Q: What does r2SCAN give for rhombohedral CaNi₂Ga [No. 166]?
A: The density of states at the Fermi level is 0.63 per eV per atom.